Al2GaPAs2 [P3m1], 1 GPa / DFT-PBEsol / volume: 21.7 Å³ per atom
In2Sb2SeSTe4 [Cm] / r²SCAN+D3(BJ) / volume: 30.0 Å³ per atom
TlRbGe2Cl6 [R3] / mTASK / mean electron effective mass: 0.49 electron masses
OsCuAl [P4/nmm] / optB88-vdW (remark: doubtful: it includes the strain energy of another functional's geometry) / formation energy: -0.19 eV per atom